Calculated properties

vdW-DF2 gives orthorhombic SnGa₂Ca (space group No. 62) a density of states within about 0.4 eV of the Fermi level of 0.282 states/eV per atom.
r2SCAN meta-GGA predicts that Si on the Ga site in monoclinic Ga₂Co₇La₃ (space group No. 12) (1 in every 6 substituted) has a density of states within about 0.4 eV of the Fermi level of 0.817 states/eV per atom, a spin polarisation near the Fermi level of -46.19 %, a net spin moment of the cell of 20.03 μB and a largest spin moment on one atom of 1.671 μB.